Computed values

atomic F on the N-terminated ε-TaN(10-11) surface, 8 F adatoms per cell (9.5 nm⁻²), the most weakly bound one in its preferred site while the rest remain adsorbed; rev-vdW-DF2; perpendicular height of fluorine measured from the outermost atoms of the clean surface: 0.41 Å; nearest-neighbor F–Ta distance: 2.12 Å; nearest-neighbor F–N distance: 2.46 Å; distance from the F atom to its nearest F neighbor: 2.47 Å; distance from F to its nearest F neighbor in the adlayer: 2.47 Å; Bader charge of the fluorine atom: -0.71 e
reaction Al(hfac)(CH3)2* → Al(CH3)2* + hfac* on Al/Cu-terminated η2-CuAl(001) (axes b < c < a), hfac: hexafluoroacetylacetonate; harmonic transition-state theory on r²SCAN+rVV10//rev-vdW-DF2 (remark: the same calculation in rev-vdW-DF2 missed its lab check on barriers; the path may rise further; a lower path, on which other bonds change too, may exist; only an estimate, as no saddle converged); log10 of the forward rate constant in s⁻¹ at 200 °C: 1.8; log10 of the forward rate constant in s⁻¹ at 300 °C: 3.9; log10 of the forward rate constant in s⁻¹ at 400 °C: 5.4; log10 of the backward rate constant in site⁻¹ s⁻¹ at 300 °C and unit coverages: 11.2; log10 of the reaction probability per incident gas molecule at 300 °C: 0.0
Si(110), with one H on each top Si atom, etch step (*Si)SiCl3 → *SiCl + SiCl2(g) (SiCl2 leaving; once the site has reacted with 2 HCl), 1.25 nm² cell; HSE06-D3(BJ)//r²SCAN+rVV10 with a ωB97M-V cluster correction (remark: r2SCAN+rVV10 missed its lab check on desorption; may include the relief of strain in an etched pit; other bonds change too); reaction energy (products separated): -0.58 eV; desorption energy of the gas-phase product: 0.47 eV
YAG (YAG) (space group Ia-3d), nickel substitutional on yttrium; DD-RSH-CAM (remark: a further charge may be stable; the carriers may be the host's own; a charge may not be stable; this method missed its lab check); most positive stable charge state: 2 e
β-silicon nitride, aluminum substitutional on silicon paired with an aluminum substitutional on silicon, charge -1, spin 1/2, about Cs symmetry, nucleus: Si with 4 N at 1.69 to 1.75 Å, 3.43 Å from the atom with the most spin, mean of 4 alike; DD-PBE0 on HSE06 geometries (remark: the isotropic part lacks core polarization); A_iso(²⁹Si): 3.27 MHz; b(²⁹Si) (A∥ = a + 2b): -0.47 MHz
single Ru adatom at a densely packed step edge of V(110); transition-state theory on r²SCAN+rVV10 with PBEsol's prefactor (remark: this method missed its lab check on barriers; the prefactor is assumed, and may be tenfold off); per-path rate constant for interlayer exchange down the step at 25 °C: 1.3e+07 s⁻¹; per-path rate constant for interlayer exchange down the step at 100 °C: 1.4e+08 s⁻¹; per-path rate constant for interlayer exchange down the step at 250 °C: 2e+09 s⁻¹; per-path rate constant for interlayer exchange down the step at 400 °C: 9.1e+09 s⁻¹
Au(111) (clean surface), ordered monolayer of the phosphonic acid C7H9O3P (R-PO(OH)2 → RPO3H* + ½ H2, R = benzyl); BEEF-vdW on rev-vdW-DF2 geometries (remark: this kind of calculation missed its lab check; without the herringbone reconstruction); coverage Γ of lowest E per molecule (tested at 3.43, 3.92 and 4.58): 3.43 molecules/nm²
amorphous In-Zn oxide (In:Zn = 2:1), O atom (of a hydroxyl; neighbours In at 2.20 Å (which has 5 O), In at 2.32 Å (6 O), In at 2.41 Å (6 O); H at 1.027 Å; 1.03 Å from the defect) at an O vacancy holding two H (charge +2; as one H on metal and a hydroxyl; the missing O was bonded to 2 In and 2 Zn; nearest metals Zn at 2.2 Å, In at 2.2 Å, Zn at 2.3 Å, In at 2.6 Å and In at 2.9 Å); DFT (r2SCAN) (remark: not checked against measurements; a learned potential made the glass; includes a lasting rearrangement of the glass; without the cell's charged background, about 0.2 eV higher per unit of positive charge; with the core hole its sign may differ); O 1s binding energy shift in the initial-state approximation, relative to the O mean in the pristine film: 0.67 eV; defect-induced initial-state shift in the O 1s binding energy of the same atom: 0.64 eV
SiCl2I2* dissociation to SiClI2* and Cl* on NiSi(010) with mixed Ni/Si termination (indexed with b < a < c); harmonic transition-state theory on RPBE//rev-vdW-DF2 (remark: the path may rise further; only an estimate, as no saddle converged); log10 of the backward rate constant in site⁻¹ s⁻¹ at 300 °C and unit coverages: 0.3; log10 of the reaction probability per incident gas molecule at 300 °C: -10.0
amorphous oxide with a metal composition of In:Ga:Zn = 2:3:1, Zn atom (bonded to 4 O; 2.39 Å from the defect) at interstitial H (charge +1; as a hydroxyl; nearest metals Zn at 2.3 Å, Zn at 2.4 Å, Ga at 2.4 Å, Ga at 2.5 Å and In at 3.0 Å); DFT (r2SCAN) (remark: such values missed their lab check; a learned potential made the glass); C_Q (e²qQ/h) of ⁶⁷Zn: 10.7 MHz; η (EFG): 0.46
WSi2 (tungsten disilicide), ledge along [1-11] on the (110)-oriented surface, single-layer step on vicinal C11b (4 3 -1), unreconstructed, L_terrace = 13.7 Å, PBEsol third-lowest-energy termination at midpoint chemical potentials, least-coordinated W with CN 5, deficit of 1 Si atom per step period relative to stoichiometry; DFT (PBEsol) (remark: such dipoles came out smaller than the few measured ones); electric dipole moment of one repeat length of step (positive for work function change ΔΦ < 0): 0.368 D
fluorite calcium fluoride, hydrogen interstitial defect paired with a sodium substitutional on calcium, charge 0, atom: F with 1 H at 1.13 Å, 1 F at 2.26 Å, 3 Ca at 2.48 to 2.52 Å and 1 Na at 2.54 Å, 1.1 Å from the defect; r²SCAN ΔSCF (remark: such values missed their lab check, which had only other elements); F 1s core-level shift (CLS) referenced to the ideal bulk crystal: 1.90 eV; initial-state term of ΔE_B(F 1s) (defective minus perfect crystal): 1.64 eV; ΔE_B(F 1s) due to final-state effects (vs. the pristine host): 0.26 eV
reaction SiHCl3* → SiHCl2* + Cl* on Si-terminated TaSi2(10-12) precovered with 3.9 N(CH3)2 per nm², simulation cell of 1.53 nm² in the surface plane; harmonic transition-state theory on RPBE//rev-vdW-DF2 (remark: the barrier may be too low, as DFT didn't follow the whole path; the reactant is unbound in this method, so this means little); log10 of the forward rate constant in s⁻¹ at 200 °C: -5.4; log10 of the forward rate constant in s⁻¹ at 300 °C: -2.2; log10 of the forward rate constant in s⁻¹ at 400 °C: 0.1
corundum (alumina), hydrogen interstitial defect paired with a hafnium substitutional on aluminum, charge -1, spin 1/2, about C1 symmetry, nucleus: O with 3 Al at 1.81 to 1.91 Å and 1 Hf at 2.09 Å, 2.09 Å from the atom with the most spin; hybrid DFT (HSE06) (remark: the sign means little, as η is near 1); ¹⁷O nuclear quadrupole coupling e²Qq/h: 2.65 MHz; quadrupole asymmetry parameter: 0.92
gaseous Rh(OOH)F5; ωB97M-V//ωB97X-D3(BJ) (remark: spin-contaminated; a ground state's spin is unsure; a species has a lower, rearranged form); energy of the quartet relative to the doublet: 1.6 kJ/mol
CoSi (space group P213), free-standing 0.62 nm thick (110) film, 12 atomic layers, both faces Si-terminated and cut 0.58 Å above the next Co/Si layer, with 3.7 Cl atoms/nm² adsorbed in an ordered layer on the top face, 300 K, current along [001], by projection on atomic spheres; DFT (r2SCAN) (remark: magnetic here, unlike the bulk, perhaps spuriously; functionals differ widely on its moments; very sensitive to the Fermi level); ballistic conductance fraction on the Cl adatoms: 1.0 %; G_layer/G_total (ballistic, layer 1 from the top, Si): 1.0 %; layer-resolved ballistic conductance fraction (layer 2 from the top, mixed Co–Si plane): 12.6 %; G_layer/G_total (ballistic, layer 3 from the top, Co): 26.5 %; G_layer/G_total (ballistic, layer 4 from the top, Co): 13.2 %; layer-resolved ballistic conductance fraction (layer 5 from the top, mixed Co–Si plane): 9.4 %
Sr,Nb-codoped polar orthorhombic ZrO2 (Pca2₁) with 6.25% Sr and 12.5% Nb on the cation sites, cell and ions relaxed to zero stress, single Zr26Nb4Sr2O64 SQS cell, single-domain state, 1 along the long axis, 3 along P measured from the fluorite phase; DFT (PBEsol) (remark: not checked against measurements); elastic stiffness C44: 70 GPa; elastic stiffness C55: 65 GPa; elastic stiffness C66: 97 GPa
α-quartz SiO2(10-10) at 7.6 vicinal silanol groups/nm², etch step (*O)3Si(OH) + HF(g) + NH3(g) → (*O)2SiF(OH) + *OH + NH3(g) (HF breaking the Si-O back bond, with NH3 as the proton's relay), periodic slab with a lateral area of 1.31 nm²; HSE06-D3(BJ)//r²SCAN+rVV10 with a CCSD(T) cluster correction (remark: not checked against measurements; a proton is already shared or passed in the adsorbed state); co-adsorption energy of the two reactant molecules (negative if bound): -1.52 eV
C-type yttrium oxide, silicon substitutional on yttrium paired with a calcium substitutional on yttrium, charge -1, spin 1/2, on the Y site with 6 O at a mean 2.28 Å and the Y site with 6 O at a mean 2.28 Å, about C1 symmetry, nucleus: O with 4 Y at 2.21 to 2.30 Å, 4.18 Å from the atom with the most spin; DD-PBE0 on HSE06 geometries (remark: this charge is never the stable one); ¹⁷O hyperfine coupling (A_xx + A_yy + A_zz)/3: -14.6 MHz; ¹⁷O anisotropic HFCC A_aniso (A∥ = A_iso + 2A_aniso): -2.76 MHz; local spin population from Voronoi analysis: 0.061 electrons
diamond-cubic germanium, palladium on a lattice site, total magnetic moment 0 μB for q = 0 and 1 μB for q = -1; hybrid DFT (HSE06) (remark: the spin is unsure; other motions may carry the capture; the carrier changes its orbital on the way; such barriers missed their lab check, and real ones can be far lower); non-radiative hole-capture barrier by Marcus theory, starting from charge state -1: 0.20 eV
rs-AlN with 4.17 cation% Ga and 4.17 cation% La, zero external stress, random alloy modelled by one Al44Ga2La2N48 SQS; r²SCAN+rVV10 (remark: not checked against measurements); lattice parameter a: 4.125 Å
amorphous InGaZnO4 (cooled at 3 K/ps), O atom (bonded to 1 Ga and 2 Zn; 3.05 Å from the defect) at interstitial H (charge -1; as a hydroxyl; nearest metals Ga at 2.3 Å, Zn at 2.4 Å, Zn at 2.5 Å, Zn at 2.6 Å and In at 2.6 Å); DFT (r2SCAN) (remark: not checked against measurements; a learned potential made the glass; it may ionize in a larger cell; metals trap two of the electrons, and in HSE06 such forms are almost never as stable as charge +1; without the cell's charged background, about 0.2 eV higher per unit of positive charge; with the core hole its sign may differ); O 1s binding energy shift in the initial-state approximation, relative to the O mean in the pristine film: 0.05 eV; defect-induced initial-state shift in the O 1s binding energy of the same atom: 0.27 eV
HfO2/SiO2 on Si(001), model 2, Si atom (bonded to 1 F at 1.59 Å, 1 O at 1.63 Å and 2 Si at 2.32 to 2.33 Å; bonded to the added F; 0.6 Å into the Si from the Si/SiO2 interface at the channel's lower face) at a Si dangling bond (backed by two Si and one O) with added F (charge 0; at the Si/SiO2 interface at the channel's lower face) in a stack; PBEsol ΔSCF on HSE06 geometries (remark: atoms' shifts narrowly missed their lab check; one small model of the interface; the frozen core made Si's shifts 12% too large in test molecules); change in the same atom's Si 2p binding energy on introducing the defect: 0.76 eV; initial-state term of ΔE_B(Si 2p) relative to the same atom in the defect-free model: 0.61 eV; final-state relaxation contribution to the Si 2p BE shift vs. the same atom with no defect: 0.15 eV
R3m InGaZnO4 with La substituted for 6.25% of the Zn atoms (7.7×10²⁰ cm⁻³), Ga and Zn on separate crystal planes, periodically arranged neutral dopants, cell fixed to the undoped r2SCAN one, spin-orbit interaction omitted; DFT (r2SCAN) (remark: the same calculation in HSE06 missed its lab check); ε_F − ε_v: 2.824 eV; optical band gap widening: 1.083 eV; electron optical effective mass: 0.396 m_e; unscreened Drude plasma energy: 1.63 eV
hydrogenated a-SiCN containing 21 atom % H (Si46N32C26H28 supercell), reaction Si-H + H2 → Si-H + H2 of one molecule with one Si-H bond, for a single site chosen for its low-energy transition state, bond length 1.47 Å, the Si under attack bound to 1 H, 2 N and 1 C and the departing H to 1 Si; PBE0-D3(BJ) on r²SCAN+rVV10 geometries (remark: barely checked against measurements; the glass is a bond-switching model; this glass's gap and easiest reactions may be those of defects; probably about 0.2 eV too low, to judge by coupled cluster on molecules; the highest of 2 saddles; the H passes by way of another atom); saddle-point energy (isolated molecule + pristine glass taken as zero): 2.05 eV; ΔE‡ relative to the molecule's lowest minimum beside the bond: 1.37 eV
gaseous PH(NEtMe)2, name: bis(ethylmethylamino)phosphine; G0W0@ωB97X-D3(BJ)//ωB97X-D3(BJ); negative of the energy of occupied level 7 relative to vacuum, counted from the highest, degenerate levels grouped: 14.0 eV; negative of the energy of occupied level 8 relative to vacuum, counted from the highest, degenerate levels grouped: 14.5 eV; negative of the energy of occupied level 9 relative to vacuum, counted from the highest, degenerate levels grouped: 15.0 eV; negative of the energy of occupied level 10 relative to vacuum, counted from the highest, degenerate levels grouped: 15.3 eV; negative of the energy of occupied level 11 relative to vacuum, counted from the highest, degenerate levels grouped: 16.0 eV; negative of the energy of occupied level 12 relative to vacuum, counted from the highest, degenerate levels grouped: 16.5 eV
abstraction reaction (EtCp)Ir(CO)2 + NH2 -> Ir(cyclo[C(CH2CH2)CHCHCHCH])(CO)2 + NH3 (gas phase); ωB97M-V//ωB97X-D3(BJ) (remark: this method missed its lab check on transition metals' reaction enthalpies); enthalpy of reaction at 298 K: -23.4 kJ mol⁻¹; Gibbs free energy of reaction at 100 °C and 1 bar: -25.8 kJ mol⁻¹; Gibbs free energy of reaction at 200 °C and 1 bar: -26.7 kJ mol⁻¹; Gibbs free energy of reaction at 300 °C and 1 bar: -27.7 kJ mol⁻¹; Gibbs free energy of reaction at 400 °C and 1 bar: -28.8 kJ mol⁻¹
ZnS (space group F-43m), in tension along [111], other stresses relaxed; DFT (r2SCAN); smallest Christoffel matrix eigenvalue ρv² over all directions at 12.5% tensile strain: 14.7 GPa
rhombohedral barium titanate (space group R3m), yttrium substitutional on barium, μ_i = μ_i(pure element) for every species; r²SCAN with HSE06 band edges (remark: not checked against measurements); defect formation energy with E_F halfway between the VBM and CBM: -1.61 eV; lowest-formation-energy charge state at midgap: 1 e
the reaction Ru(CH3)Cp(CO)2* → Ru(CH2)Cp(CO)2* + H* on Ru(0001) precovered with 1.9 (Cp) per nm², 1.59 nm² cell; rev-vdW-DF2; C–H distance in the transition state, breaking bond: 1.49 Å; magnitude of the TS imaginary frequency with the slab atoms held fixed: 752 cm⁻¹; q_ads(TS), net Bader charge: -1.23 e; ZPE correction to the forward barrier: -0.15 eV
tetragonal (P42/nmc) Hf0.5Zr0.5O2 with La on 3.12% of the cation sites and H on 1.56% of the anion sites, stress-free, one quasi-random Zr16Hf15LaO63H cell; hybrid DFT (HSE06) (remark: the same calculation in r2SCAN+rVV10 missed its lab check); ⟨ε^S⟩, static relative permittivity: 62.5; lowest principal low-frequency permittivity at constant strain, electronic plus ionic: 18.9; middle principal static relative permittivity at fixed strain: 75.0; highest principal component of the static clamped-strain permittivity: 93.7
association of [WO3(OH)]⁻ with C6H5NO2 in aqueous solution, yielding [WO2(C6H4NO2)(OH)2]⁻, ligand, in any protonation state: picolinate; ωB97M-V/SMD//B3LYP-D4 with no outer waters (remark: not checked against measurements, and ωB97M-V/SMD's mean absolute error on binding constants is 9.3 log units); log K at 25 °C: 4.6; standard free energy of reaction (ΔG°_r, 25 °C): -26.1 kJ mol⁻¹